amorphous Al$_{2}$O$_{3}$ surface at a coverage of 7.2 OH per nm², C atom (in C2H6Al; bonded to 3 H and Al; one of 2 alike) of reacted AlMe3 (split into C2H6Al (on O) and CH3 (on Al)), adsorption density 0.90 nm⁻² | r²SCAN ΔSCF on r²SCAN+rVV10 geometries (remark: its lab check passed, but had no case like this; one small patch, and a learned potential made the glass; the surface is metastable, as it has a lower form; other products may be lower) | C 1s XPS peak position on a binding-energy scale zeroed at the adsorbate-free surface's vacuum level and calibrated with one measured line: 288.02 eV
gaseous NbF5(PH3)⁻, doublet, anion of: pentafluoro(phosphine)niobium | ωB97X-D3(BJ) | highest fluorine atomic spin population (Hirshfeld): 0.06 | Hirshfeld spin population summed over the atoms of the phosphine ligand: 0.06
alpha-quartz SiO2 in P3221, C on O's site, charge 0, spin 1, about C1 symmetry, nucleus: Si with 3 O at 1.61 to 1.62 Å and 1 C at 1.79 Å, 1.79 Å from the atom with the most spin, the lower in isotropic coupling's size of 2 such | hybrid DFT (HSE06) (remark: the isotropic part lacks core polarization) | Si-29 contact hyperfine constant: 27.9 MHz | axial spin-dipolar term b of the ²⁹Si A-tensor (A∥ = a$_{iso}$ + 2b): 1.74 MHz
gas-phase reaction LaCl3 + NH3 → LaCl2(NH2) + HCl | ωB97M(2)//PBE0-D3(BJ) (remark: not checked against measurements) | 298 K reaction enthalpy: 117.9 kJ mol⁻¹